r2SCAN+rVV10 gives C13H14O3S (P-1, #2) a volume of 9.3 Å^3/atom.

r2SCAN gives EuZrF7 (P2_1, #4) a magnetization M of 0.67 Bohr magnetons per atom.

r2SCAN predicts that Sr3Mg3Zn8 (Immm, #71) has an ε2 at 0.5 eV excluding the intraband (Drude) term of 87, an ε2 at 0.75 eV excluding the intraband (Drude) term of 59, an ε2 at 1 eV excluding the intraband (Drude) term of 47, an ε2 at 1.25 eV excluding the intraband (Drude) term of 45, an ε2 at 1.5 eV excluding the intraband (Drude) term of 29 and an ε2 at 2 eV excluding the intraband (Drude) term of 15.

r2SCAN gives YAu4Al3 (P4/mmm, #123) an Y 4d contribution to N(EF) in states per eV per Y atom of 1.06, an Au 5d contribution to N(EF) in states per eV per Au atom of 0.12 and an Al 3p contribution to N(EF) in states per eV per Al atom of 0.47.

r2SCAN predicts that CaBeOsO5 (C2/c, #15) has a volume of 11.1 Å^3/atom.

r2SCAN+rVV10 predicts that Ba2SeF2 (I4/mmm, #139) has an effective mass of conduction electrons within the a–b plane of 1.1 m0 and a me* along c of 0.73 m0.

r2SCAN gives the 99Ru Mössbauer spectrum of NiRuIr (Ama2) a Ru isomer shift δ (vs. Ru metal) of -0.06 mm/s, a nuclear quadrupole coupling constant of ruthenium of -0.15 mm/s, a principal EFG component Vzz at the Ru site of -1.95 ×10²¹ V/m² and an EFG asymmetry parameter η at the Ru site of 0.55.

r2SCAN gives V2CrIrN (P4/mmm, #123) a V 3d contribution to N(EF) in states per eV per V atom of 0.90, a Cr 3d contribution to N(EF) in states per eV per Cr atom of 0.60, an Ir 5d contribution to N(EF) in states per eV per Ir atom of 0.43 and a N 2p contribution to N(EF) in states per eV per N atom of 0.066.

r2SCAN predicts that Ca3Ir2Zn (R-3c) has a magnitude of the Zn quadrupole coupling constant of 31.6 MHz and a frequency of the uppermost Zn NQR line of 9.48 MHz.

r2SCAN gives SrCa2Cu2Ge2 (R-3m, #166) an ε′(633 nm) of 24 and an imaginary relative permittivity (2nk) at 633 nm of 12.

r2SCAN gives Rb3IrO4 (I4/mmm, #139) an effective mass of conduction electrons within the a–b plane of 1.9 m0 and a me* along c of 3.2 m0.

r2SCAN gives SnGe2Se3 (P21/m) a r2SCAN-calculated gap in the absence of spin-orbit effects of 0.62 eV.

r2SCAN gives erbium pyrogermanate (Er2Ge2O7) a bulk elastic modulus of 156 GPa.

r2SCAN+U predicts that Ca2CoFeO6 (P-1, #2) has a shortest Co–O bond length of 1.83 Å, a shortest Fe–O bond length of 1.86 Å and a shortest Ca–O bond length of 2.31 Å.

r2SCAN+rVV10 predicts that Cs2GaAlSe4 (C2) has an energy above hull (E_hull) of 14 meV per atom, a cohesive energy per atom of 3.66 eV atom⁻¹ and a crystal density of 4.23 g/cm^3.

r2SCAN predicts that Pd4PtCu (P2/m, #10) has a DOS at EF of 1.19 per eV per atom.